crystal	case	functional	remark	result
Cu(110) + 16.7 Cl/nm² (adsorbed on the bare surface)	reaction HCl(g) → Cl(surface) + 1/2 H2(g), 0.72 nm² cell	RPBE//r²SCAN+rVV10	r2SCAN+rVV10 missed its lab check; a rebuilt layer, which a real surface needn't reach	mean reaction energy (from zero up to this coverage) -0.21 eV
bare Si(001)-2×1	band of the Ge-H stretch of GeH bonded to three Si (one mode per cell) at the reacting site after the step AsH3(g) → AsH2* + H* (at neighbouring atoms of two dimers in one row (bare Ge and bare Ge)), 2.4 nm² cell	PBEsol	the product may have lower forms	mean length of the stretching bonds 1.542 Å
clean (100) surface of TiN	reaction [C2H3O2]* + Ru(C6H6)(chd) → [C2H3O2]Ru(C6H6)* + chd (Ru(C6H6)(chd) = (benzene)(1,3-cyclohexadiene)ruthenium) at a full inhibitor layer of acetic acid (bound by AcOH → C2H3O2* + ½ H2; 5.6 per nm²), 1.78 nm² cell, gas at 10 Pa	transition-state theory on r²SCAN+rVV10	not checked against measurements; a higher saddle may lie on the way; a spectator ligand has slipped on or left its metal; from a constrained structure, not a true saddle; the constraint may raise the top; with estimated vibrations	log10 of the reverse rate constant in s⁻¹ (250 °C) 3.0
dissociation of adsorbed SiCl3F into SiCl2F* and Cl* on Si-terminated NiSi2(111)	-	r²SCAN+rVV10//rev-vdW-DF2	the same calculation in rev-vdW-DF2 missed its lab check	activation barrier from the adsorbed reactant 0.87 eV; energy of the transition state relative to the gas-phase reactant 0.46 eV
amorphous Ta2O5 film surface with an areal OH density of 4.7/nm²	reaction SiMe3(NMe2) → SiMe3* + NMe2* (SiMe3(NMe2) = (dimethylamino)trimethylsilane), 1.27 nm² cell	HSE06-D3(BJ)//r²SCAN+rVV10	r2SCAN+rVV10 missed its lab check on barriers; one patch of a glass that a learned potential made; the slab has a lower form	activation barrier (from the adsorbed state) 0.93 eV; transition-state energy (relative to the separated reactants) -0.50 eV
conversion of [Mn(H2O)6]²⁺ to [Mn(C2H8N2)(H2O)4]²⁺ in water with uptake of one C2H8N2 and loss of 2 H2O	ligand, in any protonation state: ethylenediamine	r²SCAN-D4/SMD//B3LYP-D4 with 12 explicit outer waters	the same calculation in ωB97M-V/SMD missed its lab check; the method's mean absolute error on like measurements is 1.9 log units; a structure keeps a stray imaginary mode	log10 of the binding constant at 25 °C 6.1
amorphous In-Ga-Zn-O (In:Ga:Zn = 2:1:1)	O atom (bonded to 2 Ga and 1 Zn; to 2 In, 1 Ga and 1 Zn without the defect; 3.60 Å from the defect) at an O vacancy holding one H (charge -1; as H on metal; the missing O was bonded to 2 In and 1 Ga; nearest metals In at 1.9 Å, Ga at 2.1 Å, In at 2.3 Å, Zn at 2.7 Å and Zn at 3.2 Å)	r2SCAN	such values missed their lab check; a learned potential made the glass; it may ionize in a larger cell; metals trap two of the electrons, and in HSE06 such forms are almost never as stable as charge +1; the sign means little, as η is near 1	quadrupole coupling C_Q of ¹⁷O 3.76 MHz; field-gradient asymmetry η 0.91
Si_2O≡Si dangling bond near the interface in Si(001)/SiO2/HfO2	0.6 Å into the Si from interface 1, the upper (001) face of Si against SiO2, total charge 0, reaction: Si• + NH3 → Si-NH2 + H	RPBE	one path at one site in one model; the bonds that change differ from those named; the released atom ends up bonded, not free; may include a change elsewhere in the stack; not checked against measurements	energy of the transition state relative to the neutral dangling bond alone and NH3 in the gas 1.14 eV
gas-phase dissociative ionization e⁻ + PhCF3 → C7H5F2⁺ (SMILES F[C](F)c1ccccc1) + F + 2 e⁻	parent molecule: trifluoromethylbenzene	B2GP-PLYP-D3(BJ)//ωB97X-D3(BJ)	this method's mean absolute error is over its lab check's limit	thermochemical threshold energy at 0 K 11.85 eV
amorphous In-Zn oxide (In:Zn = 1:1)	Zn atom (neighbours O at 1.94, 1.95, 1.97 and 2.03 Å; nearest metal Zn at 2.82 Å; 4.09 Å from the defect) at interstitial H (charge 0; as H on metal; nearest metals Zn at 1.7 Å, In at 2.1 Å, Zn at 2.4 Å, Zn at 2.9 Å and In at 3.0 Å)	LAK on r²SCAN geometries	a learned potential made the glass; the structure isn't a minimum in HSE06; this form is never the stable one in HSE06	net s spin on the atom (in its PAW sphere) 0.000 electrons; net p spin on the atom (in its PAW sphere) 0.004 electrons; net d spin on the atom (in its PAW sphere) 0.009 electrons
polar dissociation of an isolated HfCl2(NH2) molecule to HfCl(NH2)⁺ and Cl⁻ by electron impact	-	CCSD(T)//ωB97X-D3(BJ)	not checked against measurements	thermochemical threshold energy at 0 K 8.62 eV
L12 Cu3Pt	r2SCAN structure	HSE06 + Boltzmann transport with a constant mean free path	the same calculation in r2SCAN missed its lab check; the mean Hall coefficient's sign depends on the scattering that is assumed	ordinary weak-field Hall coefficient at 295 K (negative if electron-like) 1.18 ×10⁻¹⁰ m³/C
unsupported (101) nanosheet comprising 6 cationic layers of t-HfO2 (P42/nmc)	indexed on a 3.6 × 3.6 × 5.2 Å cell, 1×2 cell, bare, doped with 1 Si for Hf per 89 Å² cell, dopants in the second cation layer	PBEsol on r²SCAN+rVV10 geometries	not checked against measurements	solution energy (taking up α-cristobalite and giving off monoclinic HfO2) 0.502 eV per Si; change on doping in the vacuum-level step (face near the dopants minus far face) -0.01 eV
β-Si3N4(10-10) with 4.5 NH2 and 4.5 NH per nm²	etch step (*N)2SiF2 + HF(g) + NH3(g) → (*N)SiF3 + *NH + NH3(g) (HF breaking the Si-N back bond, with NH3 as the proton's relay; once the site has reacted with 1 HF), 1.32 nm² cell	HSE06-D3(BJ)//r²SCAN+rVV10	not checked against measurements	co-adsorption energy of both molecules before reaction (negative if bound) -1.40 eV; reaction energy (from the separated reactants to the separated products) -1.06 eV; reaction energy (from the separated reactants to the adsorbed products, before desorption) -1.46 eV; desorption energy of the gaseous product 0.41 eV
C2H4(ads) on NbSi2(10-12) with Si termination	-	optB88-vdW//rev-vdW-DF2	the same calculation in rev-vdW-DF2 missed its lab check	adsorption energy (negative if bound) -1.10 eV; formation energy (against CH4(g) and H2(g)) 1.21 eV
SiMe4 adsorbed on hydroxylated rutile SnO2(110), with 4.7 terminal OH and 4.7 bridging OH per nm²	coverage 0.78 per nm², intact	r²SCAN+rVV10	-	shortest nonbonded distance from adsorbate C to surface H 2.43 Å
loss of one Ga atom from Ga(PH3) to give PH3 in the gas phase	-	CCSD(T)//ωB97X-D3(BJ)	not checked against measurements	bond dissociation energy at 0 K 0.16 eV
Si–Si bond cleavage by aqueous OH⁻ at the (100)-like SiHF-Si edge site of the H-terminated Si10 cage cluster	3 further explicit waters, etchant at 1 mol/L, associative path	r²SCAN-D4/SMD//B3LYP-D4	this method missed its lab check; the change with temperature is unreliable; rough, as its top isn't a saddle	log10 of the Eyring rate per bond in s⁻¹ (80 °C, 1 mol/L of etchant) 5.5
SiGe cluster model Ge(SiH3)3-SiH3 in the intermediate state of its Ge–Si bond-breaking reaction with OH⁻ in water	3 further explicit waters, etchant at 1 mol/L, direct path with no adduct; at this point: with the bond broken and a new group on the center	ωB97M-V/SMD//B3LYP-D4	-	Ge-Si Wiberg bond order (bond to the leaving group) 0.03; intrinsic atomic orbital charge on the central Ge 0.28 e; intrinsic atomic orbital charge on the leaving Si -0.27 e; Ge-O Wiberg bond order (new bond) 0.71
Ni(Me-amd) adsorbed on Al/Ni-terminated NiAl(110) precovered with 12.8 Al per nm²	0.94 nm² cell, Me-amd: N,N'-dimethylacetamidinate	RPBE//rev-vdW-DF2	the same calculation in rev-vdW-DF2 missed its lab check on clean surfaces	formation energy (against Ni(s), CH4(g), NH3(g) and H2(g)) 3.58 eV; change in adsorption energy from the clean surface (positive if weaker) -1.97 eV
bare (0001)-oriented ruthenium surface	surface Ru atom (bonded to 9 Ru, and to 2 C of the adsorbate; 0.1 Å above the adsorbate-free surface's top heavy atom) beside intact adsorbed C2H4, coverage 0.99 per nm²	r²SCAN+rVV10	-	shortest bond length Ru-Ru 2.61 Å; longest bond length Ru-Ru 2.76 Å; bond length Ru-C (to the adsorbate) 2.18 Å
polar orthorhombic (Pca21) ZrO2 with Ti on 9.38% of the cation sites	stress-free, one quasi-random Zr29Ti3O64 cell, single domain, axis 1 the long one and 3 along the polarization as counted from fluorite	HSE06	not checked against measurements	elastic constant C44 82 GPa; elastic constant C55 58 GPa; elastic constant C66 103 GPa
polar Pca2₁ ZrO2 containing Sr on 9.38% of cation sites together with compensating O-site vacancies on 4.69% of O sites	stress-free, one quasi-random Zr29Sr3O61 cell, single domain, axis 1 the long one and 3 along the polarization as counted from fluorite	HSE06	not checked against measurements; the polar phase is strongly distorted	piezoelectric constant e33 -0.99 C/m²; piezoelectric constant e31 -0.68 C/m²; piezoelectric constant e32 -1.11 C/m²; piezoelectric constant e15 0.06 C/m²; piezoelectric constant e24 0.63 C/m²
an isolated pair of neutral Na and Kr atoms	lowest electronic state found, positive if the Kr end is positive	scalar-relativistic r²SCAN	-	dipole moment (1.8 Å apart) 2.88 D; dipole moment (2 Å apart) 3.03 D; dipole moment (2.2 Å apart) 3.03 D; dipole moment (2.4 Å apart) 2.88 D; dipole moment (2.6 Å apart) 2.61 D; dipole moment (2.8 Å apart) 2.27 D